Computed values

According to DFT-PBE, HfSiO4 (space group F-43m) has an elastic Debye temperature of 308.7 K.